At the HSE06 level, an oxygen monovacancy paired with a copper dopant on a zinc site (V_O–Cu_Zn) in ZnO (zinc oxide) (charge 0, spin 1/2, about Cs symmetry, nucleus: Zn with 3 O at 2.01 Å, 3.03 Å from the atom with the most spin, mean of 2 alike) (remark: this charge is never the stable one; the isotropic part lacks core polarization) shows an a_iso(⁶⁷Zn) of -3.46 MHz and a ⁶⁷Zn dipolar hyperfine coupling T (A∥ = a_iso + 2T) of 0.15 MHz.